Calculated properties

HSE06 ΔSCF on r2SCAN geometries predicts that the Ga–Nb complex (Ga_Sn–Nb_Sn) in cassiterite (tin dioxide) (charge 0, atom: Nb with 6 O at 1.92 to 2.08 Å, part of the defect) (remark: such values missed their lab check, which had only other elements) has a Nb 3d core-level shift with respect to Nb_Sn in the +1 charge state of -0.59 eV.